Task: estimate the GGA-PBEsol result for Co in P63/mmc (in tension along [0001], other stresses relaxed) (remark: past the first instability in PBEsol).
Answer: shortest Co–Co bond length at peak stress among bonds present in the unstrained crystal 2.38 Å and longest Co–Co bond length at peak stress (bonds as defined in the unstrained crystal) 2.84 Å